{"formula": "Al3Y", "sg": "P6_3/mmc, #194", "case": "O-vacancy pair (O_i–V_Al), in a hole beside the vacant site", "xc": "RPBE", "remark": "not checked against measurements", "formation energy relative to that of O's most stable site (extreme Al-rich limit, where a native defect costs no energy) [eV]": 1.33, "formation energy relative to that of O's most stable site (extreme Y-rich limit, where a native defect costs no energy) [eV]": 0.31, "formation energy relative to that of O's most stable site (chemical potentials midway between their two extremes) [eV]": 0.82}
{"formula": "theta-Al2O3", "sg": "C2/m, #12", "case": "vacancy-vacancy pair (V_O–V_O), charge +1, spin 1/2, on the O site with 3 Al at a mean 1.83 Å and the O site with 3 Al at a mean 1.79 Å, about C1 symmetry, nucleus: Al with 2 O at 1.78 to 1.81 Å, with the most spin", "xc": "DD-PBE0 on HSE06 geometries", "remark": "this charge is never the stable one; the isotropic part lacks core polarization", "isotropic ²⁷Al hyperfine coupling a [MHz]": -16.5, "axial ²⁷Al hyperfine coupling b (A∥ = a + 2b) [MHz]": 27.6}
{"formula": "elementary step CFO* + * → CO* + F* on Rh(100)", "xc": "rev-vdW-DF2", "remark": "not checked against measurements", "reaction energy (each species adsorbed separately) [eV]": -0.74}
{"formula": "amorphous Ga-Zn-O with Ga:Zn = 1:1", "case": "Ga atom (bonded to 4 O at 1.86 to 1.90 Å), sample 8, generated by quenching, no defect introduced", "xc": "LAK on r²SCAN geometries", "remark": "such values missed their lab check; a learned potential made the glass", "quadrupole coupling C_Q of ⁷¹Ga [MHz]": 13.6}